Ba5I3P5 [C2/m], (001) surface, I-terminated, with Ba, P and P beneath
functional: r2SCAN+rVV10
surface energy per unit area: 0.42 J m⁻²

BaO7Si2Zn2 [Cmcm], (111) surface, Ba-terminated, with 2 O beneath
functional: DFT-r2SCAN
occupied surface-state energy relative to the VBM: 0.13 eV
average surface stress (f_xx + f_yy)/2 (positive in tension): -0.2 N/m

As12Ni16Y5Zr3 [P-62m], (11-20) surface, Y2Ni3-terminated, with ZrAs2 beneath
functional: DFT-r2SCAN
work function φ: 3.15 eV

B2Fe5 [Cmmm], (111) surface, B-terminated, with Fe beneath
functional: DFT-r2SCAN
work function φ: 4.96 eV